Computed values

Within r2SCAN with semicore states, an O atom (bonded to 2 Ga and 1 Zn at 1.85 to 1.91 Å) in amorphous InGaZnO4 with a low mass density of 4.75 g cm⁻³ (defect-free, quenched sample 6) (remark: such values missed their lab check; a learned potential made the glass) is found to have an oxygen-17 quadrupolar coupling C_Q of 5.97 MHz.